Within DFT (PBEsol), BaMn2NP (space group Cmcm) (at 2.5 GPa) (remark: not the ground state) is found to have a longest distance from N to its first shell of neighbours of 1.798 Å and a change in volume of -1.962 %.
Within PBEsol+D3(BJ), CIN (space group Pmmn) is found to have a theoretical band gap of 3.75 eV.